DFT results

- IrCuGa4 (I41/amd), 193Ir Mössbauer spectrum: r2SCAN δ_IS (Ir, rel. to Ir metal) 0.69 mm/s
- Mg2NiIr (P4/mmm), 193Ir Mössbauer spectrum: r2SCAN δ_IS (Ir, rel. to Ir metal) -0.07 mm/s
- Au6IrBa12 (R-3, #148), 193Ir Mössbauer spectroscopy: r2SCAN δ_IS (Ir, rel. to Ir metal) 3.27 mm/s
- InIrFeHf (F-43m, #216), 193Ir Mössbauer spectroscopy: r2SCAN δ_IS (Ir, rel. to Ir metal) 0.47 mm/s
- Ir3ZrB4 (P63/m, #176), 193Ir Mössbauer spectroscopy: r2SCAN δ_IS (Ir, rel. to Ir metal) 0.14 mm/s
- IrRh2Mo (Cmcm, #63), 193Ir Mössbauer spectroscopy: r2SCAN δ_IS (Ir, rel. to Ir metal) 0.96 mm/s
- IrTl2Br2Cl4 (C2/m, #12), 193Ir Mössbauer spectroscopy: r2SCAN+rVV10 δ_IS (Ir, rel. to Ir metal) -1.15 mm/s
- Mg4RuIrSn2 (P-6m2), 193Ir Mössbauer spectrum: r2SCAN δ_IS (Ir, rel. to Ir metal) 0.10 mm/s
- IrRh3 (P4/mmm, #123), 193Ir Mössbauer spectroscopy: r2SCAN δ_IS (Ir, rel. to Ir metal) 0.55 mm/s
- Fe3IrPd12 (P4/mmm), 193Ir Mössbauer spectrum: r2SCAN δ_IS (Ir, rel. to Ir metal) -0.16 mm/s
- IrRh4Ta5 (P4/mmm, #123), 193Ir Mössbauer spectroscopy: r2SCAN δ_IS (Ir, rel. to Ir metal) 0.94 mm/s
- IrYRa2O6 (Fm-3m, #225), 193Ir Mössbauer spectroscopy: r2SCAN δ_IS (Ir, rel. to Ir metal) -0.18 mm/s, quadrupolar splitting for Ir 0.00 mm/s
- RhIr2Sn4 (R-3m), 193Ir Mössbauer spectrum: r2SCAN δ_IS (Ir, rel. to Ir metal) 0.06 mm/s
- Pt3IrSr2Ge4 (P-4m2, #115), 193Ir Mössbauer spectroscopy: r2SCAN δ_IS (Ir, rel. to Ir metal) -0.65 mm/s
- La6IrS5 (C2/m), 193Ir Mössbauer spectrum: r2SCAN+rVV10 δ_IS (Ir, rel. to Ir metal) 3.68 mm/s
- TiIr4Zn2Ga (P4/mmm), 193Ir Mössbauer spectrum: r2SCAN δ_IS (Ir, rel. to Ir metal) -0.58 mm/s
- Ti3IrO (Cmcm), 193Ir Mössbauer spectrum: r2SCAN δ_IS (Ir, rel. to Ir metal) 1.99 mm/s
- CaNi4Ir (Cmmm), 193Ir Mössbauer spectrum: r2SCAN δ_IS (Ir, rel. to Ir metal) 1.64 mm/s
- IrLa2B10 (Pbam, #55), 193Ir Mössbauer spectroscopy: r2SCAN δ_IS (Ir, rel. to Ir metal) 0.80 mm/s
- In3IrMg4 (P4/mmm, #123), 193Ir Mössbauer spectroscopy: r2SCAN δ_IS (Ir, rel. to Ir metal) -0.10 mm/s
- MnIrP (Pnma), 193Ir Mössbauer spectrum: r2SCAN δ_IS (Ir, rel. to Ir metal) -0.45 mm/s
- Ga4CuIrY2 (Amm2, #38), 193Ir Mössbauer spectroscopy: r2SCAN δ_IS (Ir, rel. to Ir metal) 0.19 mm/s
- Zn3IrNi2Zr3 (P-62m, #189), 193Ir Mössbauer spectroscopy: r2SCAN δ_IS (Ir, rel. to Ir metal) 0.47 mm/s
- IrNiBaP2 (I-4m2, #119), 193Ir Mössbauer spectroscopy: r2SCAN δ_IS (Ir, rel. to Ir metal) 0.23 mm/s
- Ir2SrBaSi2 (P4mm, #99), 193Ir Mössbauer spectroscopy: r2SCAN+rVV10 δ_IS (Ir, rel. to Ir metal) -0.01 mm/s
- IrNiKBr6 (P312, #149), 193Ir Mössbauer spectroscopy: r2SCAN+rVV10 δ_IS (Ir, rel. to Ir metal) -1.92 mm/s
- IrNiCa2N2 (Pmmm, #47), 193Ir Mössbauer spectroscopy: r2SCAN δ_IS (Ir, rel. to Ir metal) 1.72 mm/s
- Ir2La2Si2C (C2/m, #12), 193Ir Mössbauer spectroscopy: r2SCAN δ_IS (Ir, rel. to Ir metal) 0.66 mm/s
- Ir2NbMg (I4/mmm, #139), 193Ir Mössbauer spectroscopy: r2SCAN δ_IS (Ir, rel. to Ir metal) 0.81 mm/s
- IrNiLa2 (P21/m, #11), 193Ir Mössbauer spectroscopy: r2SCAN δ_IS (Ir, rel. to Ir metal) 2.57 mm/s
- Ga2CuIr2 (P4/mbm, #127), 193Ir Mössbauer spectroscopy: r2SCAN δ_IS (Ir, rel. to Ir metal) -0.52 mm/s
- IrCo5Ti6 (Immm, #71), 193Ir Mössbauer spectroscopy: r2SCAN δ_IS (Ir, rel. to Ir metal) 2.32 mm/s